Simulation summary

When the antipolar Pbca phase of HfO2 with Lu substituted on 12.5% of the cation sites and 3.12% of the O sites vacant for charge compensation (fully relaxed, single Hf28Lu4O62 SQS) is calculated with GGA-PBEsol (remark: not checked against measurements), the energy relative to the polar Pca21 phase is -3.9 meV per formula unit.

We ran r²SCAN on tetragonal (P42/nmc) Hf0.5Zr0.5O2 doped with 12.5 at.% Ce (cation basis) (fully relaxed, single Hf14Zr14Ce4O64 SQS) (remark: the same calculation in r2SCAN+rVV10 missed its lab check; the tetragonal cell has distorted in this method) and found that its energy relative to the polar Pca21 phase is 33.3 meV per formula unit.